At the r²SCAN level, hexagonal AgCaAs(10-10) surface (P-62m) (outermost layer a half layer of AgCaAs, subsurface Ag) shows an outer atoms move out from slab middle (Ca) of -0.10 Å, an outer atoms move out from slab middle (Ag) of -0.41 Å and an outer atoms move out from slab middle (As) of 0.11 Å. At the r²SCAN level, the (001) surface of Rb3Au7 (Cmmm) (ending in half a plane of Rb2Au over 2 Au) shows a tensile surface stress averaged over directions of 0.6 N/m. According to HSE06, a lithium dopant on a strontium site (Li$_\text{Sr}$) in trigonal SnSrTeO$_{6}$ (P312) (remark: further charges may be stable) has a transition level above valence band (+1/0) of 0.65 eV, a transition level below conduction band (+1/0) of 3.95 eV, a transition level above valence band (0/-1) of 0.93 eV and a transition level below conduction band (0/-1) of 3.66 eV. According to r2SCAN+rVV10, trigonal Bi$_{3}$Ca$_{9}$N$_{2}$(10-10) surface (P-3m1) (outermost layer a half layer of CaBi, subsurface 2 Ca) has a work function of 2.98 eV. According to r2SCAN with HSE06 band edges, a hydrogen interstitial defect (H$_\text{i}$) in cubic AlLiGe (F-43m) (in the growth that favours it most) has a formation energy with Fermi level at valence band top (charge +1) of 1.82 eV and a formation energy with Fermi level at valence band top (charge -1) of 2.19 eV. According to r2SCAN+rVV10, the (110) surface of SrGe2F6 (C2/m) (ending in F over Sr and, on the other side, ending in F over Ge) has a mean tensile surface stress averaged over directions of 0.6 N/m. At the r²SCAN level, rhombohedral Mg$_{9}$Ca$_{2}$Ba(01-12) surface (R-3m) (outermost layer 3 Mg, subsurface Ca) shows an outer atoms move out from slab middle (Mg) of -0.12 Å. At the r2SCAN with HSE06 band edges level, an aluminum dopant on a zinc site (Al$_\text{Zn}$) in orthorhombic WZnO$_{3}$F$_{2}$ (Cmcm) (remark: further charges may be stable) shows a unpaired electrons (charge +1) of 0.00 and a unpaired electrons (charge 0) of 1.